According to PBE, tetragonal ordered Mg₀.₅Zn₀.₅F₂ [P4̄2₁m] has a lowest q = 0 optical phonon frequency ν_opt (minus sign if imaginary) of 70.12 1/cm.
According to SevenNet-0 (machine-learned potential), tetragonal VHfO₄ [I4̄m2] has a lowest q = 0 optical phonon frequency ν_opt (minus sign if imaginary) of -232.1 1/cm.
According to SevenNet-0 (machine-learned potential), trigonal Mg₆S₄SeTe [P3m1] has a lowest q = 0 optical phonon frequency ν_opt (minus sign if imaginary) of 30.88 1/cm.
At the LDA level, an ultrathin sheet of antimony tritelluride (-0.8% uniaxial strain along the shortest lattice vector) shows a lowest q = 0 optical phonon frequency ν_opt (minus sign if imaginary) of 50.24 1/cm.
At the PET-OMAD-S+D3(BJ) (machine-learned potential) level, theta-aluminium oxide (+3% biaxial strain in (001), no Poisson relaxation) shows a lowest q = 0 optical phonon frequency ν_opt (minus sign if imaginary) of 186.4 1/cm.
At the SevenNet-l3i5 (machine-learned potential) level, monoclinic niobyl arsenate [Cc] shows a lowest q = 0 optical phonon frequency ν_opt (minus sign if imaginary) of 117.8 1/cm.
According to PET-OMat-S (machine-learned potential), WC-type NbN [P-6m2] (+2.4% shear strain between [1-100] and [11-20]) has a lowest q = 0 optical phonon frequency ν_opt (minus sign if imaginary) of 514.1 1/cm.
At the MACE-MPA-0 (machine-learned potential) level, hexagonal Sn₂InNi [P6̄m2] shows a lowest q = 0 optical phonon frequency ν_opt (minus sign if imaginary) of 48.45 1/cm.
According to PBEsol, trigonal ZnCd₂SeTe₂ [P3m1] (biaxially strained by +1.5% in the (0001) plane) has a lowest q = 0 optical phonon frequency ν_opt (minus sign if imaginary) of 30.14 1/cm.
According to r²SCAN+rVV10, orthorhombic boron nitride [Fmm2] has a lowest q = 0 optical phonon frequency ν_opt (minus sign if imaginary) of 764.9 1/cm.
At the SevenNet-0 (machine-learned potential) level, monoclinic ordered Hf₀.₅Ti₀.₅O₂ [C2/m] shows a lowest q = 0 optical phonon frequency ν_opt (minus sign if imaginary) of 15.18 1/cm.
At the PBEsol level, tetragonal titania [P4₂/nmc] (at the lattice parameters of ZrO₂) shows a lowest q = 0 optical phonon frequency ν_opt (minus sign if imaginary) of -142.3 1/cm, an average high-frequency dielectric constant of 8.855 and a static refractive index n(0) averaged over directions of 2.976. As measured, unstrained TiO2 (phase not stated) has a refractive index of 2.7. As measured, unstrained TiO2 (rutile, P42/mnm) has an electronic permittivity of 7.33 (low temperature).
At the BLYP level, hcp elemental tin [P6₃/mmc] (under 4.5 GPa) shows a lowest q = 0 optical phonon frequency ν_opt (minus sign if imaginary) of 14.86 1/cm.
According to PET-OMAD-S (machine-learned potential), SiGe [P3m1] (+1% uniaxial strain along [0001]) has a lowest q = 0 optical phonon frequency ν_opt (minus sign if imaginary) of 59.46 1/cm.
According to vdW-DF-C09, tetragonal lead titanium oxide [P4mm] (biaxially strained by +1.2% in the (001) plane) has a lowest q = 0 optical phonon frequency ν_opt (minus sign if imaginary) of -99.13 1/cm.
At the PBE level, MnP-type nickel monosilicide (biaxially strained by +2% in the (001) plane) shows a lowest q = 0 optical phonon frequency ν_opt (minus sign if imaginary) of 149.2 1/cm.
According to PBEsol, tetragonal AlTlTe₂ [I4/mcm] has a lowest q = 0 optical phonon frequency ν_opt (minus sign if imaginary) of 22.79 1/cm.
According to MACE-MPA-0 (machine-learned potential), MgZnSe2 [Cm] has a lowest q = 0 optical phonon frequency ν_opt (minus sign if imaginary) of 51.95 1/cm.
At the r2SCAN level, hexagonal tantalum mononitride [P6₃/mmc] (biaxially strained by -1.5% in the (0001) plane) shows a lowest q = 0 optical phonon frequency ν_opt (minus sign if imaginary) of 147.7 1/cm.
At the MACE-MPA-0 (machine-learned potential) level, Ta2Ru2RhCo3 [C2/m] shows a lowest q = 0 optical phonon frequency ν_opt (minus sign if imaginary) of 40.57 1/cm.
At the PET-OMat-S (machine-learned potential) level, orthorhombic Pt₃Co₃Mn₂ [Pmm2] shows a lowest q = 0 optical phonon frequency ν_opt (minus sign if imaginary) of 92.88 1/cm.
According to PBEsol, tetragonal strontium titanium oxide [P4mm] (remark: doubtful) has a lowest q = 0 optical phonon frequency ν_opt (minus sign if imaginary) of -28.12 1/cm, a static refractive index n(0) averaged over directions of 2.502 and a n_e − n_o of -0.030. In the lab, SrTiO3 (cubic, Pm-3m) shows a refractive index of 2.41 (mean index). In the lab, SrTiO3 (phase not stated) shows a size of the birefringence of 0.001 (single crystal, 99% 18O-substituted, ferroelectric, approximate low-temperature maximum, zero field, rotating analyzer).
According to PBE, hcp Li [P63/mmc] has a lowest q = 0 optical phonon frequency ν_opt (minus sign if imaginary) of 108.4 1/cm.
At the vdW-DF-C09 level, cubic calcium dihydride [Fm3̄m] (under 1.5 GPa) shows a lowest q = 0 optical phonon frequency ν_opt (minus sign if imaginary) of 711.8 1/cm.
At the LDA level, orthorhombic ordered In₀.₂₅Ga₀.₇₅As [Amm2] shows a lowest q = 0 optical phonon frequency ν_opt (minus sign if imaginary) of 46.39 1/cm.
According to PBE, RbKCl2 [P4/mmm] (+1.5% uniaxial strain along [100]) has a lowest q = 0 optical phonon frequency ν_opt (minus sign if imaginary) of 48.57 1/cm, an average high-frequency dielectric constant of 2.273 and a static refractive index n(0) averaged over directions of 1.508.
At the PBEsol level, MgZnO2 [P4/mmm] shows a lowest q = 0 optical phonon frequency ν_opt (minus sign if imaginary) of 185.3 1/cm, an average high-frequency dielectric constant of 4.274, a static refractive index n(0) averaged over directions of 2.067 and a n_e − n_o of 0.003.
At the r2SCAN level, trigonal ordered CuGa₀.₅Al₀.₅O₂ [P3̄m1] (biaxially strained by +3% in the (0001) plane) shows a lowest q = 0 optical phonon frequency ν_opt (minus sign if imaginary) of 61.84 1/cm.
At the PBE level, rhombohedral GaBiN₂ [R3̄m] shows a lowest q = 0 optical phonon frequency ν_opt (minus sign if imaginary) of -118.6 1/cm.
At the PBEsol level, cubic trisodium arsenide [Fm3̄m] (-1% [110] uniaxial strain) shows a lowest q = 0 optical phonon frequency ν_opt (minus sign if imaginary) of 90.03 1/cm.
According to PBE, SnSi5C6 [P3m1] has a lowest q = 0 optical phonon frequency ν_opt (minus sign if imaginary) of 93.68 1/cm, an average high-frequency dielectric constant of 7.582, a static refractive index n(0) averaged over directions of 2.754 and a n_e − n_o of 0.086.
According to MACE-MPA-0 (machine-learned potential), cubic Ag₄OS [P4̄3m] has a lowest q = 0 optical phonon frequency ν_opt (minus sign if imaginary) of 40.20 1/cm.